{"compound": "monoclinic V₇W₂Mo₂ intermetallic", "space_group": "C2/m", "system": "(100) slab, thickness t = 10.8 Å", "method": "r2SCAN+SOC", "work function φ [eV]": 3.45}
{"compound": "TiTa", "space_group": "P4/nmm", "system": "(100) surface, 14.7 Å film", "method": "r2SCAN+SOC", "work function φ [eV]": 3.53}